| compound | system | theory | remark | result |
|---|---|---|---|---|
| surface-hydroxylated anatase TiO₂(001) (4.7 OH_t/nm²) | surface Ti atom (bonded to 4 O, and to O of the adsorbate; 1.4 Å below the adsorbate-free surface's top heavy atom) beside adsorbed atomic O, coverage 0.78 per nm² | r2SCAN ΔSCF on r2SCAN+rVV10 geometries | the real surface's full reconstruction is left out; its calibration, in a metal, may not carry over; a bond of the surface opens; less sure for a transition metal in a compound | BE(Ti 2p3/2) relative to E_vac of the surface prior to adsorption (single-line experimental calibration) 463.11 eV |
| clean CoSi₂(111) surface with Si–Co–Si trilayer termination | Ti atom (bonded to 4 Br, and to Co and 3 Si of the surface) of intact adsorbed TiBr4, coverage 0.91 per nm² | RPBE ΔSCF on r2SCAN+rVV10 geometries | its lab check passed, but had no case like this; partly dissociated, with a bond stretched by over 18%; its calibration, in a metal, may not carry over; at best metastable, as a reacted form is lower; less sure for a transition metal in a compound | BE(Ti 2p3/2) relative to the Fermi edge with single-line experimental calibration 454.99 eV |
| bare α-Al2O3(0001) | Ti atom (bonded to 4 Br, and to 3 O of the surface) of intact adsorbed TiBr4, coverage 0.73 per nm² | PBEsol ΔSCF on r2SCAN+rVV10 geometries | its lab check passed, but had no case like this; partly dissociated, with a bond stretched by over 18%; its calibration, in a metal, may not carry over; less sure, as electrons probably drifted into a level that the hole pulls down; less sure for a transition metal in a compound | BE(Ti 2p3/2) relative to E_vac of the surface prior to adsorption (single-line experimental calibration) 462.64 eV |
| bare C54-TiSi2(001) | surface Ti atom (bonded to 7 Si, and to N and Ti of the adsorbate; 0.2 Å above the adsorbate-free surface's top heavy atom) beside reacted Ti(NEtMe)4 (split into C9H24N3Ti (on Si and Ti) and C3H8N (on Ti)), coverage 0.64 per nm² | r2SCAN ΔSCF on r2SCAN+rVV10 geometries | its lab check passed, but had no case like this; the thin slab distorts; the surface is metastable, as it has a lower form; its calibration, in a metal, may not carry over; other products may be lower | BE(Ti 2p3/2) relative to the Fermi edge with single-line experimental calibration 454.21 eV |
| TiN(100) (clean surface) | surface Ti atom (bonded to 5 N, and to N of the adsorbate; level with the adsorbate-free surface's top heavy atom; one of 2 alike) beside the adsorbed product of the step N2H4 → NHNH2* + H* (N2H4 dissociates at a bond to H), coverage 0.86 per nm² | r2SCAN ΔSCF on r2SCAN+rVV10 geometries | its lab check passed, but had no case like this; the program warned about the relaxation's electronic state; its calibration, in a metal, may not carry over; the product may have lower forms | BE(Ti 2p3/2) relative to the Fermi edge with single-line experimental calibration 455.00 eV |
| bare Ru(0001) slab | Ti atom (bonded to 4 F, and to Ru of the surface) of intact adsorbed TiF4, coverage 0.99 per nm² | RPBE ΔSCF on r2SCAN+rVV10 geometries | its lab check passed, but had no case like this; its calibration, in a metal, may not carry over; less sure for a transition metal in a compound | BE(Ti 2p3/2) relative to the Fermi edge with single-line experimental calibration 455.71 eV |
| amorphous Ta₂O₅ with 4.7 OH groups/nm² | Ti atom (in C4H13N2OTi; bonded to O and 2 N, and to 2 O of the surface) of the adsorbed product of the step O-Ti(NMe2)3* + H2O → O-Ti(NMe2)2(OH)* + HNMe2 (earlier: Ti(NMe2)4 binds at O-H and loses NMe2 as HNMe2), coverage 0.79 per nm² | HSE06 ΔSCF on r2SCAN+rVV10 geometries | its lab check passed, but had no case like this; one small patch, and a learned potential made the glass; the surface is metastable, as it has a lower form; its calibration, in a metal, may not carry over; the product may have lower forms; less sure for a transition metal in a compound | BE(Ti 2p3/2) relative to E_vac of the surface prior to adsorption (single-line experimental calibration) 461.62 eV |
| Si₀.₅Ge₀.₅(100)-(2×1):H with one H per dimer atom | Ti atom (in Cl3Ti; bonded to 3 Cl, and to Si of the surface) of the adsorbed product of the step Si-H* + TiCl4 → Si-TiCl3* + HCl, coverage 0.82 per nm² | r2SCAN ΔSCF on r2SCAN+rVV10 geometries | its lab check passed, but had no case like this; one random arrangement of the alloy; its calibration, in a metal, may not carry over; the product may have lower forms; less sure, as electrons probably drifted into a level that the hole pulls down; less sure for a transition metal in a compound | BE(Ti 2p3/2) relative to E_vac of the surface prior to adsorption (single-line experimental calibration) 460.87 eV |
| bare Ti(0001) slab | surface Ti atom (bonded to 2 H and 9 Ti, and to C of the adsorbate; 0.2 Å above the adsorbate-free surface's top heavy atom; one of 2 alike) beside reacted SiMe3(NHSiMe3) (split into C6H12NSi2 (on Ti) and 7 × H (on Ti)), coverage 0.84 per nm² | PBEsol ΔSCF on r2SCAN+rVV10 geometries | its lab check passed, but had no case like this; other products may be lower | BE(Ti 2p3/2) relative to the Fermi edge with single-line experimental calibration 453.97 eV; titanium 2p3/2 core-electron binding energy shift (ΔCEBE) from the same level in the substrate 0.24 eV |
| monoclinic HfO₂(001) sandwiched between TiN(111) electrodes | Ti atom (bonded to 4 N at 2.05 to 2.11 Å and 1 O at 2.23 Å; bonded to the added N; in the electrode's outer plane) at interstitial N (1.4 Å outside the electrode's outer plane) in a stack | r2SCAN ΔSCF | atoms' shifts narrowly missed their lab check; one small model of the interface | Ti 2p3/2 XPS peak position in binding energy (E_F = 0, calibrated to one measured peak) 454.69 eV; Ti 2p core-level shift relative to the mean binding energy inside the defect-free electrode -0.51 eV |
| orthorhombic Hf₀.₅Zr₀.₅O₂ capacitor with TiN(111) electrodes | Ti atom (bonded to 1 H at 1.82 Å and 3 N at 2.05 to 2.11 Å; bonded to the added H; in the electrode's outer plane that the polarization points towards) at interstitial H (1.8 Å into the orthorhombic Hf0.5Zr0.5O2 from the electrode's outer plane that the polarization points towards) in a stack | PBEsol ΔSCF on r2SCAN geometries | atoms' shifts narrowly missed their lab check; one small model of the interface; the stack's own moments are left out | Ti 2p3/2 XPS peak position in binding energy (E_F = 0, calibrated to one measured peak) 455.03 eV; Ti 2p core-level shift relative to the mean binding energy inside the defect-free electrode -0.53 eV; titanium 2p chemical shift excluding final-state screening, referred to the average photoemission line inside the electrode when the defect is not present -0.57 eV; final-state (FS) part of the titanium 2p photoemission shift from the average line inside the electrode before the defect is introduced 0.04 eV |
| bare Ir(111) | Ti atom (bonded to 4 Br, and to 4 Ir of the surface) of intact adsorbed TiBr4, coverage 0.98 per nm² | r2SCAN ΔSCF on r2SCAN+rVV10 geometries | its lab check passed, but had no case like this; its calibration, in a metal, may not carry over; less sure for a transition metal in a compound | BE(Ti 2p3/2) relative to the Fermi edge with single-line experimental calibration 455.11 eV |